DFT results

We ran DD-PBE0 on HSE06 geometries on Mn substituting for Si (Mn_Si) in 4H-SiC (P63mc, No. 186) (4H polytype, charge -1, spin 2, on the quasi-cubic site of Si, about Cs symmetry, nucleus: Si with 4 C at 1.87 to 1.91 Å, 3.1 Å from the atom with the most spin, mean of 3 alike) (remark: the isotropic part lacks core polarization) and found that its isotropic hyperfine constant a(²⁹Si) is -9.08 MHz and its ²⁹Si dipolar hyperfine coupling T (A∥ = a_iso + 2T) is -0.68 MHz.

When the In–O complex (In_Si–O_i) in diamond cubic Si (charge 0, spin 1/2, about Cs symmetry, nucleus: Si with 3 Si at 2.32 to 2.35 Å and 1 In at 2.53 Å, 3.79 Å from the atom with the most spin) is calculated with HSE06 hybrid DFT (remark: the isotropic part lacks core polarization), the isotropic hyperfine constant a(²⁹Si) is -47.5 MHz and the ²⁹Si dipolar hyperfine coupling T (A∥ = a_iso + 2T) is -16.7 MHz.

When the vacancy–O complex (Vac_Si–O_i) in β-Si3N4 (charge +3, spin 1/2, about C1 symmetry, nucleus: Si with 4 N at 1.72 to 1.83 Å, 2.74 Å from the atom with the most spin) is calculated with HSE06 hybrid DFT (remark: the isotropic part lacks core polarization), the isotropic hyperfine constant a(²⁹Si) is -19.5 MHz and the ²⁹Si dipolar hyperfine coupling T (A∥ = a_iso + 2T) is -2.78 MHz.

When the F–H complex (F_i–H_i) in α-quartz SiO2 (P3221, No. 154) (charge +1, spin 1/2, about C1 symmetry, nucleus: Si with 4 O at 1.60 to 1.63 Å, 3.06 Å from the atom with the most spin) is calculated with PBEsol on HSE06 geometries (remark: HSE06, which gave the structure, may spread the hole too far; the isotropic part lacks core polarization), the isotropic hyperfine constant a(²⁹Si) is 3.24 MHz and the ²⁹Si dipolar hyperfine coupling T (A∥ = a_iso + 2T) is -0.79 MHz.

We ran r²SCAN on HSE06 geometries on the F–vacancy complex (F_O–Vac_N) in sinoite (Si2N2O) (charge -1, spin 1/2, about C1 symmetry, nucleus: Si with 1 O at 1.63 Å and 3 N at 1.72 to 1.73 Å, 2.99 Å from the atom with the most spin) (remark: the isotropic part lacks core polarization) and found that its isotropic hyperfine constant a(²⁹Si) is -34.9 MHz and its ²⁹Si dipolar hyperfine coupling T (A∥ = a_iso + 2T) is -2.08 MHz.

We ran r²SCAN on HSE06 geometries on Si on Ga's site next to a vacancy of Ga in wurtzite GaN (P63mc) (charge +1, spin 3/2, about C1 symmetry, nucleus: Si with 4 N at 1.71 to 1.81 Å, part of the defect, 5.15 Å from the atom with the most spin) (remark: a state with opposed spins is lower; the ground state is unsure; the isotropic part lacks core polarization) and found that its isotropic hyperfine constant a(²⁹Si) is 2.04 MHz and its ²⁹Si dipolar hyperfine coupling T (A∥ = a_iso + 2T) is -0.10 MHz.